Simulation summary

formula & space group & case & functional & enthalpy of formation [eV per atom] & measured \\
\hline
NiAgF$_6$ & P$\bar{1}$, No. 2 & - & DFT-PBE & -1.32 & - \\
MnClF & P2$_1$/c, No. 14 & - & r2SCAN+U & -2.26 & - \\
Ir$_2$Ce & Fd$\bar{3}$m, No. 227 & - & DFT-PBE & -0.77 & - \\
Ca2GaTaO6 & P21/c & - & DFT (r2SCAN) & -3.05 & - \\
CrAgF$_7$ & Imma, No. 74 & - & r2SCAN+U & -1.97 & - \\
Ti$_2$Cu$_5$I$_{13}$ & P1, No. 1 & - & r2SCAN+rVV10 & -0.49 & - \\
HgI$_2$ (mercury diiodide) & Pnma, No. 62 & - & r2SCAN+D4 & -0.34 & HgI2 (tetragonal, P42/nmc): formation enthalpy -105.4 kJ/mol, or -0.3641 eV/atom (298 K) \\
V$_2$Ta$_8$O$_7$ & I4/mmm, No. 139 & - & DFT-PBE & -1.64 & - \\
Cu$_3$LuSe$_3$ & P$\bar{3}$1m, No. 162 & - & DFT (r2SCAN) & -0.82 & - \\
CaB$_4$O$_6$F$_2$ & P$\bar{3}$, No. 147 & spin polarisation off & DFT (r2SCAN) & -2.85 & - \\
AgBa & Pnma, No. 62 & - & DFT (r2SCAN) & -0.27 & - \\
Nb$_2$LaNaO$_7$ & I$\bar{4}$m2, No. 119 & - & DFT (r2SCAN) & -3.06 & - \\
VTiLa$_3$N$_6$ & I4mm, No. 107 & spin polarisation off & DFT-PBE & -1.36 & - \\
FeZrAs & Pnma, No. 62 & - & DFT (r2SCAN) & -0.77 & - \\
CrBe2 & Fd-3m & - & DFT (r2SCAN) & -0.28 & - \\
Cs2NiO3 & C2/m & - & r2SCAN+U & -1.18 & - \\
NiTi$_2$ & I4/mmm, No. 139 & - & DFT (r2SCAN) & -0.28 & NiTi2 (Fd-3m): formation enthalpy -20 kcal/mol (298 K) \\
zinc blende manganese monotelluride & - & - & DFT (r2SCAN) & -0.59 & MnTe (NiAs type, P63/mmc): formation enthalpy -111.3 kJ/mol \\
MgLiF$_3$ & C2/m, No. 12 & - & r2SCAN0 & -3.60 & - \\
LaZnPb & P63/mmc & - & DFT (r2SCAN) & -0.66 & - \\
ArNiF$_4$ & P$\bar{1}$, No. 2 & - & r2SCAN+rVV10 & -1.32 & - \\
KCu4Cl5 & I-4 & - & DFT (r2SCAN) & -0.88 & - \\
Mg4Mo3O13 & I-42m & - & DFT-PBE & -2.27 & - \\
CuIrS2 & Pnma & - & DFT (r2SCAN) & -0.33 & - \\